Computed values

Within r²SCAN+U shifted to the HSE06 gap, MoAlIn2O6 (R3) is found to have an ordinary refractive index at 589 nm of 2.21 and a refractive index n in the crystallographic c direction at λ = 589 nm of 2.14. Within r2SCAN meta-GGA, Sn5Ga2Ca4 (P2/m) is found to have a R(450 nm) of 51 %, a R(550 nm) of 54 %, a R(633 nm) of 52 % and a R(650 nm) of 51 %. Within r2SCAN meta-GGA, the 193Ir Mössbauer spectrum of Sc4HfIr5 (P4/mmm) is found to have an average Mössbauer isomer shift (IS) referenced to iridium metal of 1.19 mm/s. Mg4LaSr (F-43m) was studied in r2SCAN meta-GGA, where its bulk modulus B equals 32 GPa. C32H28Cl2CuN4 (P-1) was studied in r²SCAN+rVV10, where its fully spin-polarised energy range at the top of the valence band equals 0.20 eV and its CBM offset between the two spin channels equals 1.66 eV. BaF (R-3m) was studied in r2SCAN meta-GGA, where its number of electrons in occupied 5p states per Ba atom equals 6.0, its Ba 5p-band center vs. EF (occupied states) equals -14.70 eV, its number of electrons in occupied 2p states per F atom equals 5.7 and its F 2p-band center vs. EF (occupied states) equals -7.10 eV. RuGdSr2O6 (I4/m) was studied in r2SCAN meta-GGA, where its paramagnetic Curie temperature θp equals -122 K. Within r²SCAN+U, Mn6O5F7 (Amm2) is found to have a formation energy from the elements of -2.45 eV/atom.